[MS-PBEl] RuPt2Al4 (space group R-3m) (remark: doubtful: it includes the strain energy of another functional's geometry): E_f = -1.02 eV atom⁻¹
[DFT-r2SCAN] HfNb2Sb (space group Cmcm): lattice constant a = 4.399 angstrom, unit cell dimension b = 20.21 angstrom, length of lattice vector c = 3.609 angstrom, crystallographic density D_x = 10.06 g/cm³, average nearest-neighbor distance = 2.844 angstrom, shortest interatomic distance d_min = 2.814 angstrom
[DFT-r2SCAN] Cu2I3 (space group Cc), (010) surface, 6.1 Å film: surface formation energy = 0.16 J/m2
[DFT-r2SCAN] La2MnIr3 (space group R-3m), silver substituting for iridium, 1 in 12: substitutional energy = 1.26 eV
[DFT-PBEsol] Hf5Ge4 (space group P63/mcm): electronic DOS in a window of about ±0.4 eV centered on the Fermi energy = 0.450 states/eV per atom
[DFT-HSE06] CsScCdBr6 (space group P312): computed width of the largest electronic gap close to E_F = 4.233 eV, computed energy gap between occupied and unoccupied states = 4.233 eV
[DFT-PBEsol] ordered Mg0.5Zn0.5WN2 (space group Imm2): cell volume per atom = 9.7 Å³ per atom
[DFT-PBEsol] TiV3O6 (space group R3) (remark: doubtful): V2O3–Ti2O3 mixing energy (R-3c endmembers as reference) = 7.484 meV/atom
[DFT-HSE06] Ca6Si2NF (space group Fm-3m): cell volume per atom = 21.8 Å³ per atom
[BLYP] BaMoO4 (space group P21/m), (001) surface, 14.9 Å film (remark: doubtful: it includes the strain energy of another functional's geometry): surface formation energy = 0.27 J/m2
[PET-MAD-S 1.6 (machine-learned potential)] MoAl12 (space group Im-3), V substituting for Mo, 1 in 4: substitutional energy = 0.40 eV
[DFT (LDA)] K2CuP (space group Cmcm), neutral vacant copper site, 32-atom cell, from the pure elements (remark: doubtful: it includes the strain energy of another functional's geometry): defect formation enthalpy ΔH_f = 1.22 eV
[PET-OMAD-S+D3(BJ) (machine-learned potential)] CuAgGa4As2Te4 (space group C222): B_0 = 60 GPa
[r²SCAN+D3(BJ)] VPt4S3Se7 (space group Cm), 2D sheet, 2 layers: energy of cleavage = 0.50 J/m2
[DFT-HSE06] Ag2TeI4 (space group I4/m): computed energy band gap = 2.38 eV
[sX-LDA] RbSnCl2I (space group P-1), (110) surface, 18.4 Å film (remark: doubtful: it includes the strain energy of another functional's geometry): surface formation energy = 0.15 J/m2
[DFT-r2SCAN] FeAsTe (space group P21/c): cell volume per atom = 17.9 Å³ per atom
[DFT-r2SCAN] B4As3P (space group P-43m): cell volume per atom = 13.2 Å³ per atom
[DFT-r2SCAN] ramsdellite-type titanium dioxide, lithium substituting for titanium, 1 in 8: net μ_spin per cell = 3 μ_B, maximum spin magnetic moment on a single atom = 1.010 μ_B
[DFT-PBEsol] Mg2Pt5P2 (space group P4/mmm): E_f = -0.71 eV atom⁻¹
[DFT-r2SCAN] CuB2C8N8, sheet: electron affinity = 7.42 eV
[DFT (LDA)] Cu4Ge2Se5S (space group P1) (remark: doubtful: it includes the strain energy of another functional's geometry): Cu2GeSe3–Cu2GeS3 mixing energy (Cc endmembers as reference) = 10.30 meV/atom
[MACE-MPA-0 (machine-learned potential)] YSc3Ru6Ni2 (space group R3m): shear modulus (VRH average) = 49.82 GPa, isotropic Young's modulus in the Voigt–Reuss–Hill (VRH) scheme = 135.7 GPa, maximum zone-centre vibrational frequency of the computational cell = 286.4 cm-1, Sc2Ru3Ni–Y2Ru3Ni mixing energy (R-3m endmembers as reference) = 4.541 meV/atom, VRH Poisson's ratio = 0.362, polycrystalline P-wave velocity = 5.357 km s⁻¹
[DFT-r2SCAN] Ta2CN (space group P-6m2), (11-20) surface, 6.0 Å film: electron work function = 4.53 eV